compound, symmetry, system, functional, result
Rh4Ni3, Cm, at 2.5 GPa, DFT-r2SCAN, maximum distance from Ni to its first-shell neighbors 2.684 Å; relative volume variation -1.029 %
monoclinic NiVO4, P2/c, uniaxial strain ∥ [010]: -1.5%, DFT-r2SCAN, maximum distance from Ni to its first-shell neighbors 1.964 Å; strain averaged over the two transverse directions 0.490 %
orthorhombic Sc2Ni2Ge3, Cmcm, -1% (001) biaxial strain, DFT-r2SCAN, maximum distance from Ni to its first-shell neighbors 2.876 Å; strain along the (001) plane normal 0.676 %
orthorhombic FeCoNi6, Cmcm, -, DFT-PBEsol, maximum distance from Ni to its first-shell neighbors 2.486 Å
Ni2Se3S, C2/m, +0.75% biaxial strain in the (010) plane, r2SCAN+D3(BJ), maximum distance from Ni to its first-shell neighbors 2.401 Å; strain along the (010) plane normal -0.392 %
MoPt2-type VNi2, -, +2.4% (001) biaxial strain, DFT-r2SCAN, maximum distance from Ni to its first-shell neighbors 2.563 Å; strain along the (001) plane normal -1.607 %
monoclinic AlNi, C2/m, -3% (001) biaxial strain, DFT-r2SCAN, maximum distance from Ni to its first-shell neighbors 2.773 Å; strain along the (001) plane normal 2.292 %
orthorhombic NbNi, Pmma, -, DFT-r2SCAN, maximum distance from Ni to its first-shell neighbors 2.858 Å
monoclinic NiAl2, C2/m, -1.5% (100) biaxial strain, DFT-r2SCAN, maximum distance from Ni to its first-shell neighbors 2.928 Å; strain along the (100) plane normal 1.070 %
orthorhombic Mn3Ni5, Cmmm, uniaxial strain ∥ [010]: -1%, DFT-PBEsol, maximum distance from Ni to its first-shell neighbors 2.589 Å; strain averaged over the two transverse directions 0.375 %
orthorhombic NiCuAl, Imma, under an applied pressure of 1.5 GPa, DFT-r2SCAN, maximum distance from Ni to its first-shell neighbors 2.407 Å; relative volume variation -0.882 %
monoclinic VNi2Si, P2_1/m, under an applied pressure of 10 GPa, DFT-r2SCAN, maximum distance from Ni to its first-shell neighbors 2.702 Å; relative volume variation -4.199 %
monoclinic Ni3Si4, C2/m, -1.2% (010) biaxial strain, DFT-r2SCAN, maximum distance from Ni to its first-shell neighbors 2.456 Å; strain along the (010) plane normal 1.022 %
orthorhombic NiGe, Pnma, +1% biaxial strain in the (001) plane, DFT-r2SCAN, maximum distance from Ni to its first-shell neighbors 2.800 Å; strain along the (001) plane normal -1.014 %
orthorhombic Co5Ni3, Cmmm, -, DFT-r2SCAN, maximum distance from Ni to its first-shell neighbors 2.491 Å
orthorhombic FePtNi4, Cmmm, +3% (100) biaxial strain, DFT-r2SCAN, maximum distance from Ni to its first-shell neighbors 2.670 Å; strain along the (100) plane normal -3.579 %